Calculations on CaAl2S4 [R-3m, No. 166] (+3% [1-100]/[0001] shear strain) with rVV10 yield a lowest Γ-point phonon frequency excluding acoustic modes (imaginary reported as negative) of 54.56 cm^-1.

Calculations on ordered Mg0.4Hg0.6Se0.6Te0.4 [R3m, No. 160] ((0001) in-plane biaxial strain of -1.5%) with PBEsol yield a lowest Γ-point phonon frequency excluding acoustic modes (imaginary reported as negative) of 15.96 cm^-1.

Calculations on MgZn2O3 [I4/mmm, No. 139] (under 6 GPa pressure) with PBEsol yield a lowest Γ-point phonon frequency excluding acoustic modes (imaginary reported as negative) of 127.1 cm^-1, a directionally averaged lattice thermal conductivity κ_L at room temperature of 17.50 W/m·K, a κ_L (⊥ c, 300 K) of 19.07 W/m·K and an average κ_L at room temperature (isotopically pure) of 17.84 W/m·K.

With r2SCAN, we obtain for NbNi2 [Immm, No. 71] ((001) in-plane biaxial strain of +2.4%) a lowest Γ-point phonon frequency excluding acoustic modes (imaginary reported as negative) of 158.1 cm^-1.

Calculations on Al4N3P [Pm, No. 6] ((001) in-plane biaxial strain of +1.5%) with PBEsol yield a lowest Γ-point phonon frequency excluding acoustic modes (imaginary reported as negative) of 157.2 cm^-1.

Calculations on Pb2TiNbO6 [P4/mmm, No. 123] with CHGNet 0.3.0 (machine-learned potential) yield a lowest Γ-point phonon frequency excluding acoustic modes (imaginary reported as negative) of -121.7 cm^-1.

Experimentally, unstrained AlP (sphalerite, F-43m) has a thermal conductivity of 92 W/(m K) (300 K). Experimentally, unstrained AlP (zincblende, F-43m) has a thermal conductivity of 90 W/(m K) (298 K) and a thermal conductivity of 0.9 W/(cm K). With r2SCAN, we obtain for AlP [P42/mnm, No. 136] (uniaxial [001] strain of -1.5%) a lowest Γ-point phonon frequency excluding acoustic modes (imaginary reported as negative) of 50.92 cm^-1, a directionally averaged lattice thermal conductivity κ_L at room temperature of 53.58 W/m·K, a κ_L (⊥ c, 300 K) of 45.99 W/m·K, a lattice thermal conductivity parallel to c (300 K) of 68.75 W/m·K and an average κ_L at room temperature (isotopically pure) of 53.58 W/m·K.

Calculations on NbTiGe [P-62m] with MACE-MPA-0 (machine-learned potential) yield a lowest Γ-point phonon frequency excluding acoustic modes (imaginary reported as negative) of 124.9 cm^-1.